## As₄S₁₅Sr₉ in R3m
r²SCAN+rVV10 results
formation energy: -1.68 eV per atom

## CoO₅PZn in P1̄
r²SCAN+U results
mean electron effective mass: 11.00 electron masses